Calculations on Ca-substituted polar orthorhombic HfO2 with Ca on 3.12% of cation sites and 1.56% of the O sites vacant to compensate it ((001) film at +3% biaxial strain, one quasi-random Hf31CaO63 cell, uniform polarization reversal through the tetragonal structure) with DFT (LDA) (remark: not checked against measurements; the tetragonal structure is no minimum here, so the path may pass by others) yield an energy of the switched state relative to the initial state, with the dopant sites unchanged of 10.3 meV per formula unit and a switched charge density along c divided by two (Ps) of 42.9 μC/cm2.
Calculations on Al-substituted polar orthorhombic HfO2 with Al on 6.25% of cation sites and 1.56% of the O sites vacant to compensate it ((111) film at -2% biaxial strain, one quasi-random Hf30Al2O63 cell, uniform polarization reversal with the polar and spacer layers swapping roles) with DFT (r2SCAN) (remark: not checked against measurements; the polar phase is strongly distorted) yield an energy of the switched state relative to the initial state, with the dopant sites unchanged of 12.1 meV per formula unit and a switched charge density along c divided by two (Ps) of 36.3 μC/cm2.
Calculations on Y-substituted polar orthorhombic Hf0.5Zr0.5O2 with Y on 6.25% of cation sites and 1.56% of the O sites vacant to compensate it ((111) film at -1% biaxial strain, one quasi-random Hf15Zr15Y2O63 cell, uniform polarization reversal through the tetragonal structure) with DFT (r2SCAN) (remark: not checked against measurements) yield an energy of the switched state relative to the initial state, with the dopant sites unchanged of 18.5 meV per formula unit and a switched charge density along c divided by two (Ps) of 49.0 μC/cm2.
With r2SCAN+rVV10, we obtain for polar orthorhombic (Pca21) Hf0.5Zr0.5O2 with Si on 6.25% of the cation sites ((111) film at 0% biaxial strain, one quasi-random Hf15Zr15Si2O64 cell, uniform polarization reversal with the polar and spacer layers swapping roles) (remark: not checked against measurements) an energy of the switched state relative to the initial state, with the dopant sites unchanged of -2.2 meV per formula unit, a switched charge density along c divided by two (Ps) of 41.3 μC/cm2 and a spontaneous polarization Ps perpendicular to the film plane of 24.2 μC/cm2.
Calculations on Sc/F co-substituted polar orthorhombic ZrO2, Sc at 6.25% of the cation sublattice and F at 3.12% of the anion sublattice (stress-free, one quasi-random Zr30Sc2O62F2 cell, uniform polarization reversal with the polar and spacer layers swapping roles) with DFT (LDA) (remark: not checked against measurements) yield an energy of the switched state relative to the initial state, with the dopant sites unchanged of 35.6 meV per formula unit and a switched charge density along c divided by two (Ps) of 54.2 μC/cm2.
With r2SCAN+rVV10, we obtain for polar orthorhombic (Pca21) HfO2 with Y on 3.12% of the cation sites and Ta on 3.12% of the cation sites (stress-free, one quasi-random Hf30YTaO64 cell, uniform polarization reversal with the polar and spacer layers swapping roles) (remark: not checked against measurements) an energy of the switched state relative to the initial state, with the dopant sites unchanged of 0.2 meV per formula unit and a switched charge density along c divided by two (Ps) of 53.8 μC/cm2.
Calculations on Sc/Nb co-substituted Pca2₁ Hf0.5Zr0.5O2 (Sc on 12.5% of cation sites, Nb on 12.5% of cation sites) (stress-free, one quasi-random Hf12Zr12Sc4Nb4O64 cell, uniform polarization reversal with the polar and spacer layers swapping roles) with r2SCAN+rVV10 (remark: not checked against measurements) yield an energy of the switched state relative to the initial state, with the dopant sites unchanged of 1.9 meV per formula unit and a switched charge density along c divided by two (Ps) of 54.8 μC/cm2.
With DFT (LDA), we obtain for polar orthorhombic (Pca21) ZrO2 with Y on 12.5% of the cation sites and Mo on 6.25% of the cation sites (stress-free, one quasi-random Zr26Y4Mo2O64 cell, uniform polarization reversal through the tetragonal structure) (remark: not checked against measurements) an energy of the switched state relative to the initial state, with the dopant sites unchanged of 0.6 meV per formula unit and a switched charge density along c divided by two (Ps) of 51.8 μC/cm2.
With DFT (r2SCAN), we obtain for polar orthorhombic (Pca21) Hf0.5Zr0.5O2 with Sc on 12.5% of the cation sites and Ta on 12.5% of the cation sites (stress-free, one quasi-random Hf12Zr12Sc4Ta4O64 cell, uniform polarization reversal with the polar and spacer layers swapping roles) (remark: not checked against measurements) an energy of the switched state relative to the initial state, with the dopant sites unchanged of 1.5 meV per formula unit and a switched charge density along c divided by two (Ps) of 52.2 μC/cm2.
With DFT (LDA), we obtain for Ni-substituted polar orthorhombic HfO2 with Ni on 3.12% of cation sites and 1.56% of the O sites vacant to compensate it (stress-free, one quasi-random Hf31NiO63 cell, uniform polarization reversal with the polar and spacer layers swapping roles) (remark: not checked against measurements) an energy of the switched state relative to the initial state, with the dopant sites unchanged of 24.1 meV per formula unit and a switched charge density along c divided by two (Ps) of 53.1 μC/cm2.
With DFT (LDA), we obtain for polar orthorhombic (Pca2_1) ZrO2, Gd on 3.12% of cation sites, Ga on 3.12% of cation sites, compensating O vacancies on 1.56% of O sites (stress-free, one quasi-random Zr30GdGaO63 cell, uniform polarization reversal through the tetragonal structure) (remark: not checked against measurements) an energy of the switched state relative to the initial state, with the dopant sites unchanged of 17.7 meV per formula unit and a switched charge density along c divided by two (Ps) of 43.9 μC/cm2.
Calculations on Hf0.5Zr0.5O2 doped with 12.5% Nb (cation-site basis) in the polar orthorhombic Pca2_1 phase, with 3.12% cation vacancies (cation-site basis) as charge compensation (stress-free, one quasi-random Zr14Hf13Nb4O64 cell, uniform polarization reversal with the polar and spacer layers swapping roles) with r2SCAN+rVV10 (remark: not checked against measurements) yield an energy of the switched state relative to the initial state, with the dopant sites unchanged of 10.2 meV per formula unit and a switched charge density along c divided by two (Ps) of 56.4 μC/cm2.